clean diamond(001)-(2×1) surface, neutral Al atom on C's site, 1.01 nm² cell by RPBE//r²SCAN+rVV10 (remark: r2SCAN+rVV10 missed its lab check; a structure isn't fully relaxed; includes a rearrangement of the surface; its electronic state is in doubt; the dopant has lost some of that site's bonds) -> segregation energy from the ninth atomic layer to the second atomic layer (negative if favourable) -4.61 eV
clean Si(001)-2×1, strained by +1.5% in its plane, neutral In atom on Si's site, 2.44 nm² cell by r²SCAN+rVV10 (remark: this method missed its lab check; a bare dimer is flat rather than buckled in some state; includes a rearrangement of the surface; may include the trapping of the dopant's carrier; on this stretched face a flat dimer may be lower) -> segregation energy from the ninth atomic layer to the second atomic layer (negative if favourable) -0.99 eV, segregation energy from the ninth atomic layer to the third atomic layer (under a dimer row) (negative if favourable) -1.02 eV, segregation energy from the ninth atomic layer to the fourth atomic layer (under a dimer row) (negative if favourable) -1.03 eV